DFT results

crystal  symmetry  functional  bulk modulus B_0 [GPa]
Be₂PN₃  Cc  r2SCAN  231
Y2CuSi3  P-6m2  r2SCAN  100
Ba₈Al₁₆O₃₁  C2  r2SCAN  89
Mg2SnGeN4  Pc  r2SCAN  146
K₅MnZrNbO₅F₆  P4̄2₁m  r2SCAN+U+rVV10  84
Ti₃N₅  P4/mmm  PBEsol  206
ZrSn₂O₆  P3̄1m  r2SCAN  202
ErMg₂S₃  P3̄m1  r2SCAN  87
Li5Cu(PO4)2  Pm  r2SCAN+U  83
Ga3S4  Fd-3m  r2SCAN  80
CdBi₂  P2₁/c  r2SCAN+rVV10  47
Sc₂Nb₂AlC₃  P6₃/mmc  PBEsol  158